First-principles data

* HfTiS4 [P21]: PBEsol bulk modulus K 73 GPa
* ordered Mg₀.₅Zn₀.₅Ag [P4/mmm]: r²SCAN bulk modulus K 85 GPa